Simulation summary

[r2SCAN with HSE06 band edges] amorphous HfO2–largely disordered Ru3Pb interface, interfacial oxygen 2 nm⁻² (remark: a learned potential made the glass; doubtful): hole barrier = 3.169 eV
[r2SCAN with HSE06 band edges] crystalline CuNb on amorphous HfSiO4 with 4.5 O/nm² between them (remark: a learned potential made the glass; doubtful): hole barrier = 4.274 eV
[r2SCAN with HSE06 band edges] amorphous ZrO2–crystalline Ti3TaC4 interface, interfacial oxygen 7 nm⁻² (remark: a learned potential made the glass; doubtful): hole barrier = 4.095 eV
[r2SCAN with HSE06 band edges] amorphous SiO2–Ta3Ba interface (remark: a learned potential made the glass; doubtful): hole barrier = 6.224 eV
[r2SCAN with HSE06 band edges] amorphous ZrO2–crystalline Hf3W interface, interfacial oxygen 2 nm⁻² (remark: a learned potential made the glass; doubtful): hole barrier = 4.324 eV
[r2SCAN with HSE06 band edges] amorphous Al2O3–Ir3Y interface (remark: a learned potential made the glass; doubtful): hole barrier = 4.244 eV
[r2SCAN with hybrid band edges] amorphous Ta0.8La0.2O2.3 on a 4H-SiC substrate (remark: a learned potential made the glass): hole barrier = 2.09 eV
[r2SCAN with HSE06 band edges] amorphous HfO2–In3Cr interface (remark: a learned potential made the glass; doubtful): hole barrier = 4.05 eV
[r2SCAN with HSE06 band edges] amorphous HfO2–Ru3Zr interface (remark: a learned potential made the glass; doubtful): hole barrier = 3.895 eV
[r2SCAN+rVV10 with HSE06 band edges] MoO2(100) (P42/mnm) on PbS(111) (Fm-3m) (remark: this method failed a lab check: a barrier's change between two metals on one substrate): hole barrier = -0.20 eV
[r2SCAN with HSE06 band edges] crystalline Os3Ta on amorphous Al2O3 (remark: a learned potential made the glass; doubtful): hole barrier = 3.891 eV
[r2SCAN with HSE06 band edges] amorphous Al2O3–HfNi interface (remark: a learned potential made the glass; doubtful): hole barrier = 4.563 eV
[r2SCAN with HSE06 band edges] amorphous ZrO2–crystalline Nb3ZrN4 interface, interfacial oxygen 4.5 nm⁻² (remark: a learned potential made the glass; doubtful): hole barrier = 3.343 eV
[r2SCAN with hybrid band edges] amorphous Ca0.8Ta0.2O1.11N0.12 on GaN (remark: a learned potential made the glass): hole barrier = 0.511 eV
[r2SCAN with hybrid band edges] amorphous Zr0.7Nb0.3O1.31N0.56 on a GaN substrate (remark: a learned potential made the glass): hole barrier = 0.144 eV
[r2SCAN with HSE06 band edges] OsY on amorphous Al2O3 (remark: a learned potential made the glass; doubtful): hole barrier = 5.023 eV
[r2SCAN with HSE06 band edges] amorphous HfO2–crystalline Cu interface (remark: a learned potential made the glass; doubtful): hole barrier = 3.759 eV
[r2SCAN with HSE06 band edges] amorphous ZrO2–Pt3Ca interface (remark: a learned potential made the glass; doubtful): hole barrier = 3.778 eV
[r2SCAN with HSE06 band edges] amorphous HfO2–largely disordered IrPb interface, interfacial oxygen 4.5 nm⁻² (remark: a learned potential made the glass; doubtful): hole barrier = 2.924 eV
[r2SCAN with hybrid band edges] amorphous Al0.9Ca0.1O1.45 on a 4H-SiC substrate (remark: a learned potential made the glass): hole barrier = 3.159 eV
[r2SCAN with hybrid band edges] amorphous Ti0.8Lu0.2O1.9 on a GaN substrate (remark: a learned potential made the glass): hole barrier = 0.757 eV
[r2SCAN with HSE06 band edges] amorphous Al2O3–crystalline Mo3Sc interface, interfacial oxygen 4.5 nm⁻² (remark: a learned potential made the glass; doubtful): hole barrier = 4.417 eV
[r2SCAN with HSE06 band edges] amorphous ZrO2–crystalline MoVN2 interface, interfacial oxygen 4.5 nm⁻² (remark: a learned potential made the glass; doubtful): hole barrier = 3.038 eV
[r2SCAN with hybrid band edges] amorphous Sc0.8Al0.2O1.5 on a GaN substrate (remark: a learned potential made the glass): hole barrier = 0.94 eV
[r2SCAN with hybrid band edges] amorphous Al0.6Zr0.4O1.7 on a 4H-SiC substrate (remark: a learned potential made the glass): hole barrier = 2.34 eV
[r2SCAN with HSE06 band edges] amorphous SiO2–Nb3Tl interface (remark: a learned potential made the glass; doubtful): hole barrier = 5.195 eV
[r2SCAN+rVV10 with HSE06 band edges] YCu5(0001) (P6/mmm) on Bi2Se3(0001) (R-3m) (remark: this method failed a lab check: a barrier's change between two metals on one substrate): hole barrier = 1.01 eV
[r2SCAN with HSE06 band edges] amorphous HfO2–largely disordered Y3Ta interface, interfacial oxygen 4.5 nm⁻² (remark: a learned potential made the glass; doubtful): hole barrier = 4.557 eV
[r2SCAN with HSE06 band edges] amorphous Al2O3–crystalline HfC interface, interfacial oxygen 2 nm⁻² (remark: a learned potential made the glass; doubtful): hole barrier = 2.565 eV
[r2SCAN+rVV10 with HSE06 band edges] PbI2 monolayer/Cu(111) interface (remark: this method failed a lab check: a barrier's change between two contacts, against spectra): hole barrier = 2.704 eV
[r2SCAN with HSE06 band edges] amorphous HfSiO4–Ta3Co interface (remark: a learned potential made the glass; doubtful): hole barrier = 4.616 eV
[r2SCAN with HSE06 band edges] amorphous HfO2–crystalline NbRu interface (remark: a learned potential made the glass; doubtful): hole barrier = 3.92 eV